DFT results

Formula; Space group; Case; Method; Result
Pt3PdCo4; Cm; +0.75% [100]/[010] shear strain; SOGGA; "mean density of states in a window of roughly ±0.2 eV centred on EF 0.940 states/eV per atom; spin polarization around the Fermi energy -69.70 %; largest local magnetic moment (spin contribution) 1.918 μ_B"
pyrite lithium superoxide; -; external pressure of 5 GPa; DFT-PBEsol; theoretical E_gap 0.00 eV